Simulation summary

HfZrTi2S8 (space group P3m1), -1% uniaxial strain along [11-20]
functional: rVV10
frequency of the lowest Γ-point optical mode (negative values denote imaginary frequencies): -53.93 1/cm

TlSiP (space group R3m)
functional: HSE06
computed min. direct gap: 0.401 eV

triclinic Ga2Al2TeS3Se2 (space group P1)
functional: MACE-MPA-0 (machine-learned potential)
compression modulus: 29 GPa

cubic ZrV3Ru4 (space group Im-3m)
functional: PBEsol
enthalpy of formation: -0.24 eV atom⁻¹